DFT results

When Hg6Ga2Se9 (P-4n2) is calculated with HSE, the computed band gap is 0.81 eV. We ran HSEsol on Ag6AuSc5(SeO4)12 (C2/m, monoclinic) and found that its computed band gap is 2.14 eV. We ran r²SCAN on Ag2ZnSi4H3I3 (P-1, triclinic) and found that its computed band gap is 1.36 eV. We ran HSE on ArXe35 (P-6m2, hexagonal) and found that its computed band gap is 7.38 eV. We ran optB86b-vdW on Y3O3(OH)Se (C2) and found that its computed band gap is 2.09 eV. We ran HSE06+D3 on LiCd2InS4 (C2/m, monoclinic) and found that its computed band gap is 2.34 eV. When Ca6Cd2As2S5 (R-3m, rhombohedral) is calculated with r²SCAN+rVV10, the computed band gap is 1.12 eV. In the lab, PbO2 (β, P42/mnm) shows an optical gap of 1.7 eV. When scrutinyite (lead dioxide) is calculated with r²SCAN+rVV10, the computed band gap is 0.00 eV.